DFT results

crystal	method	remark	result
hexagonal Hf(0001) contact to cubic SiGe(110)	r²SCAN+rVV10 with HSE06 band edges	this method failed a lab check: a barrier's change between two metals on one substrate	electron injection barrier 0.613 eV; hole injection barrier 0.395 eV
cubic Nb3Ge(100) on cubic Sr3SnO(100), fit 2	r²SCAN+rVV10	-	work of separation W_sep 2.45 J m⁻²; smallest cross-interface atomic separation 2.98 Å; contact potential difference Φ(film) − Φ(substrate) 0.700 eV
hexagonal NiSb(10-10) on cubic SrN2O6(100)	r²SCAN+rVV10	-	smallest cross-interface atomic separation 3.12 Å; interfacial dipole energy -0.250 eV
R32 Ni3S2(10-11) on Fm-3m LaBi(100)	r²SCAN+rVV10	-	work of separation W_sep 1.21 J m⁻²; smallest cross-interface atomic separation 2.68 Å; contact potential difference Φ(film) − Φ(substrate) 0.861 eV